Simulation summary

We ran AM05 on CoNi3O4 [Cmmm] (+3% uniaxial strain along [001]) and found that its density of states N(E) averaged over approximately E_F ± 0.2 eV is 1.468 states/eV per atom, its spin polarisation in the vicinity of the Fermi level is -53.88 % and its largest local magnetic moment (spin contribution) is 2.476 Bohr magnetons.
When SnMoO4F2 [Pmmm, #47] is calculated with WC, the density of states N(E) averaged over approximately E_F ± 0.2 eV is 0.236 states/eV per atom.
We ran DFT-PBE on L12 ScIn3 (uniaxial [111] strain of -1.2%) (remark: doubtful) and found that its density of states N(E) averaged over approximately E_F ± 0.2 eV is 0.507 states/eV per atom and its average electron speed at the Fermi level is 5.718 10⁵ m/s.
We ran DFT (r2SCAN) on W2AlN3 [Immm] (at 8 GPa) and found that its density of states N(E) averaged over approximately E_F ± 0.2 eV is 0.244 states/eV per atom.